First-principles data

B3LYP-D4/C-PCM with no outer waters gives [In(HO₂)(OH)(H₂O)₄]⁺ in aqueous solution (octahedral, singlet, ligand bound by 1 O, protonated at O; ligand, in any protonation state: peroxide) an In–O(ligand) bond length of 2.114 Å, an In–O_OH distance of 2.048 Å, a distance from In to the nearest coordinated water oxygen of 2.281 Å and a largest In–O_w bond distance of 2.306 Å.
B3LYP-D4/C-PCM with no outer waters gives [In(H₂PO₂)(H₂O)₅]²⁺(aq) (octahedral, singlet, ligand bound by 1 O; ligand, in any protonation state: hypophosphite) an In–O(ligand) bond length of 2.105 Å, a distance from In to the nearest coordinated water oxygen of 2.196 Å and a largest In–O_w bond distance of 2.222 Å.